Crystal & Space group & Functional & Remark & Highest phonon wavenumber at q = 0 (without LO–TO splitting) [1/cm] \\
\hline
monoclinic Ir$_{5}$Ge & C2/m & PET-MAD-S 1.6 (machine-learned potential) & without LO-TO splitting & 201 \\